Calculated properties

compound & space group & theory & remark & energy of the minimum direct gap above E_g in r²SCAN-based G₀W₀ [eV] \\
\hline
orthorhombic perovskite NaTaO3 & Pnma & G0W0@r²SCAN & - & 0.00 \\
M'-fergusonite HoTaO4 & - & G0W0@r²SCAN & 4f levels left out & 0.43 \\